DFT results

Crystal	Space group	System	Functional	Remark	Result
beta-trisilicon tetranitride	-	Nb_Si, net spin 1 μB at charge 0 and 2 μB at charge -1	HSE06 hybrid DFT	such values missed their lab check	emission width at 0 K (electron capture at charge 0) 0.52 eV; emission width at 0 K (hole capture at charge -1) 0.52 eV
monoclinic HfO2	P21/c	Re on Hf's site, net spin 0 μB at charge +3 and 1 μB at charge +2	r2SCAN meta-GGA	such values missed their lab check	emission width at 0 K (electron capture at charge +3) 0.50 eV